formula & symmetry & functional & mean atomic volume [Å3/atom] \\
\hline
CsRu3RhAs4 & Pma2 & r2SCAN+rVV10 & 27 \\
Pd2CuAg7 & Pm & r²SCAN & 16 \\
NbO$_2$Br & Pbcm & r2SCAN+D4 & 18 \\
Rb2Ba2Te3 & I213 & r²SCAN & 42 \\
PdTlPb & Fmmm & r²SCAN & 23 \\
LiBiZrF$_8$ & I$\bar{4}$ & r²SCAN & 13 \\
Cs3NaW2O8 & P-4 & r²SCAN & 26 \\
ThCu$_2$Ge$_2$ & I4/mmm & r2SCAN+rVV10 & 17 \\
Ir$_3$Te$_6$Se$_2$ & R$\bar{3}$ & r²SCAN & 23 \\
Mg$_3$Pd$_{13}$Sb$_2$ & P4/mmm & r²SCAN & 16 \\
ordered Hg$_{0.5}$Zn$_{0.5}$O & R$\bar{3}$m & r2SCAN+rVV10 & 13 \\
YCuTe$_2$ & R$\bar{3}$m & r²SCAN & 27 \\